Simulation summary

SiCl3CH3* → CH3* + SiCl3* on Si-terminated C54-TiSi2(111); RPBE//rev-vdW-DF2 (remark: not checked against measurements); reaction energy at infinite separation of the adsorbed species 0.31 eV